Simulation summary

Formula & Symmetry & Case & Theory & Atomic volume [Å^3/atom] \\
\hline
Ir1 K1 Se2 & P-3m1 & - & r2SCAN meta-GGA & 23.2 \\
Ti3Cr2 & R-3m & - & BEEF-vdW & 14.7 \\
Pt2 Ru1 & Immm & - & PET-OMat-S (machine-learned potential) & 14.9 \\
Pb6 Se5 Te1 & C2/m & - & GGA-PBEsol & 29.2 \\
C3 Ta2 Zr1 & Immm & - & WC & 11.5 \\
Cd1 Hg4 S1 Se4 & I-4m2 & - & r2SCAN+rVV10 & 28.2 \\
C1 Si3 & P3m1 & under 20 GPa pressure & WC & 11.9 \\
Bi2 Hf1 Ru2 Zr1 & P-4m2 & - & GGA-PBEsol & 21.5 \\